DFT results

* Sr$_2$N$_2$F (0 1 0) surface [C2/c], 4.2 Å film: r²SCAN mean nearest-neighbour distance 1.985 Å, film thickness (nucleus to nucleus) 2.664 Å, shortest interatomic distance 1.307 Å
* ScZrP2 [R-3m], (11-20) surface, 7.4 Å film: r²SCAN mean nearest-neighbour distance 2.569 Å, film thickness (nucleus to nucleus) 5.860 Å, shortest interatomic distance 2.489 Å
* Cs2NpBr6 [Fm-3m], (111) surface, 19.0 Å film: GGA-PBEsol mean nearest-neighbour distance 2.974 Å, film thickness (nucleus to nucleus) 15.82 Å, shortest interatomic distance 2.730 Å
* Si$_2$CGe (1 0 0) surface [Fmm2], 5.2 Å film: r²SCAN mean nearest-neighbour distance 1.899 Å, film thickness (nucleus to nucleus) 4.101 Å, shortest interatomic distance 1.789 Å
* Hf2Ni [I4/mcm], (100) surface, 9.5 Å film: r²SCAN mean nearest-neighbour distance 2.616 Å, film thickness (nucleus to nucleus) 8.074 Å, shortest interatomic distance 2.510 Å
* Pt$_2$Pd$_8$Bi (1 0 0) surface [C2/m], 20.7 Å film: r²SCAN mean nearest-neighbour distance 2.726 Å, film thickness (nucleus to nucleus) 19.78 Å, shortest interatomic distance 2.617 Å
* Cs$_2$PbBr$_4$ (1 0 0) surface [C2/m], 6.2 Å film: HSE mean nearest-neighbour distance 3.200 Å, film thickness (nucleus to nucleus) 3.919 Å, shortest interatomic distance 3.075 Å
* CaIr$_2$O$_6$ (10$\bar{1}$1) surface [P$\bar{3}$1m], 6.6 Å film: r²SCAN (remark: doubtful) mean nearest-neighbour distance 1.933 Å, film thickness (nucleus to nucleus) 5.466 Å, shortest interatomic distance 1.790 Å